amorphous HfO2 with 6.7 OH per nm², reaction O-H* + BuCCH → O-(BuCCH·H)* (BuCCH = 1-hexyne), 1.19 nm² cell / rev-vdW-DF2//r2SCAN+rVV10 (remark: r2SCAN+rVV10 missed its lab check on barriers; a lower path may exist; one patch of a glass that a learned potential made) / energy barrier with respect to the adsorbed state 1.56 eV / saddle-point energy relative to the isolated reactants 0.70 eV
amorphous SiO2 with 4.1 OH per nm², reaction C6H15OSi* + H* → C6H16OSi at a full inhibitor layer of (tert-butyl)(dimethylamino)dimethylsilane (bound by SiMe2(tBu)(NMe2) + H* → SiC6H15* + C2H7N; 2.1 per nm²), 1.45 nm² cell / r2SCAN+rVV10 (remark: this method missed its lab check on layers' densities and losses; one patch of a glass that a learned potential made; the products lie above the transition state; the slab has a lower form) / kinetic barrier 1.37 eV
clean Si(001)-2×1, strained by +3.0% in its plane, reaction Si2H6(g) → SiH3* + SiH3* (dissociative adsorption; the two halves go to facing atoms of two dimer rows) at whichever two nearby dimer atoms give the lowest path (bare Si and bare Si), 2.51 nm² cell / r2SCAN+rVV10 (remark: this method missed its lab check on barriers; a bare dimer is flat rather than buckled in some state; a barrierless path may exist; a spin crossing wasn't calculated; on this stretched face a flat dimer may be lower) / activation energy with respect to the adsorbed reactant 0.50 eV / energy of the transition state above the separated reactants -0.12 eV / reverse barrier 2.41 eV / energetic span of the reaction path (largest rise from any state to a later one) 0.50 eV
Cl-covered Si(001)-2×1, reaction SiH2(g) + Cl* → SiH2Cl* (insertion in a surface bond) at a surface Ge atom next to Si, 2.36 nm² supercell / ωB97M-V//r2SCAN+rVV10 (remark: not checked against measurements; a higher saddle may lie on the way; a lower path may exist) / activation energy with respect to the adsorbed reactant 1.10 eV / reverse barrier 2.49 eV
hydroxylated α-Al2O3(0001), with 15.3 bridging OH per nm², reaction O-H* + O-Si(SiCl3)Cl2* → (O)2Si(SiCl3)Cl* + HCl (later ligand exchange; following O-H* + Si2Cl6 → O-Si(SiCl3)Cl2* + HCl; the grafted Si is bonded to one O and two OH of the surface; SiCl3 = trichlorosilyl), 1.37 nm² cell / HSE06-D3(BJ)//r2SCAN+rVV10 (remark: r2SCAN+rVV10 missed its lab check on barriers; a lower path may exist; other bonds change too; the products lie above the transition state; the saddle covers only part of the step) / activation energy barrier (Ea) 0.45 eV / Ea,overall incl. desorption (largest energy increase from any state to a later one) 0.99 eV
amorphous Si3N4 with 4.3 NH2 and 4.3 NH per nm², carrying the product of Ru(dmbd)(CO)3 → Ru(dmbd)(CO)2* + CO, reaction Ru(dmbd)(CO)2* + H2 → Ru(dmbd)(CO)(H2)* + CO (with the co-reactant's H-H bond parted), surface cell area 1.16 nm² / r2SCAN+rVV10 (remark: not checked against measurements; its edge-sharing tetrahedra may be unusually reactive; one patch of a glass that a learned potential made; the ligand could probably leave far faster unaided; the slab has a lower form) / energy barrier with respect to the adsorbed state 2.04 eV / saddle-point energy relative to the isolated reactants 1.96 eV
Cu(111) (clean surface), reaction Hf(NMe2)4 → C8H23HfN4* + H* (by C-H scission; Hf(NMe2)4 = tetrakis(dimethylamido)hafnium) at a full inhibitor layer of CF3COOH (bound by CF3COOH → C2O2F3* + ½ H2; 6.1 per nm²), surface cell area 1.48 nm² / optB88-vdW//r2SCAN+rVV10 (remark: not checked against measurements; a higher saddle may lie on the way; a surface atom is drawn up, over an unknown barrier; an unconfirmed saddle; the adsorbed precursor is ionized, so this holds only at about one per cell; the inhibitors move aside, over an unknown barrier) / energy barrier with respect to the adsorbed state 3.04 eV
O-precovered Ru(0001) (θ = 0.25 ML, hcp hollows, 2×2 structure), reaction RuCp2 → Ru(C5H5)* + C5H5* (RuCp2 = bis(cyclopentadienyl)ruthenium), surface cell area 1.01 nm² / rev-vdW-DF2//r2SCAN+rVV10 (remark: r2SCAN+rVV10 missed its lab check on barriers; the saddle covers only part of the step) / energy barrier with respect to the adsorbed state 0.89 eV / saddle-point energy relative to the isolated reactants 0.02 eV